r2SCAN+rVV10 predicts that Tl2AgGeCl5 (No. 36) has an average atomic basin volume of thallium from Bader analysis of 30.0 Å3, an average atomic basin volume of silver from Bader analysis of 22.0 Å3, an average atomic basin volume of germanium from Bader analysis of 17.0 Å3 and an average atomic basin volume of chlorine from Bader analysis of 28.8 Å3. DFT-r2SCAN gives Sc4AsSe3 (No. 139) an average QTAIM charge of Sc of 1.61 e, an average QTAIM charge of As of -1.89 e and an average QTAIM charge of Se of -1.52 e. DFT-r2SCAN predicts that SrCu2Zn5 (No. 71) has a first-neighbor distance r(Cu–Zn) of 2.37 Å and a first-neighbor distance r(Sr–Cu) of 3.17 Å. DFT-r2SCAN predicts that SrGeTeO6 (No. 163) has an absolute value of eQV_zz/h at the oxygen nucleus of 6.24 MHz and a frequency of the uppermost O NQR line of 1.69 MHz. r2SCAN+rVV10 predicts that SrCaMgAs2 (No. 36) has a bulk modulus B0 of 46 GPa. r2SCAN+rVV10 predicts that C16H16BrNO (P21) has a first-neighbor distance r(H–N) of 1.02 Å, a first-neighbor distance r(C–H) of 1.08 Å, a first-neighbor distance r(C–O) of 1.23 Å, a shortest C–C bond length of 1.39 Å and a first-neighbor distance r(C–Br) of 1.90 Å. r2SCAN+U gives KAgPuCl6 (P-31c) an average atomic basin volume of potassium from Bader analysis of 22.4 Å3, an average atomic basin volume of silver from Bader analysis of 19.7 Å3, an average atomic basin volume of plutonium from Bader analysis of 18.1 Å3 and an average atomic basin volume of chlorine from Bader analysis of 34.5 Å3. DFT-r2SCAN gives Au5ZnSb (No. 123) an absolute value of eQV_zz/h at the antimony nucleus of 98.2 MHz and a frequency of the uppermost Sb NQR line of 29.5 MHz.